Computed values

the reactant complex of the gas-phase ligand exchange NbHCl4 + AlH3 → NbH2Cl3 + AlH2Cl, singlet / ωB97X-D3(BJ) / Al-Cl distance (bond that the reaction forms) 3.29 Å / Al-Cl Mayer bond order (bond that the reaction forms) 0.02
the transition state of the gas-phase ligand exchange WH(O)Cl3 + AlH3 → WH2(O)Cl2 + AlH2Cl, singlet path / ωB97X-V / Al-Cl distance (forming bond) 3.48 Å / Al-Cl Mayer bond order (forming bond) 0.03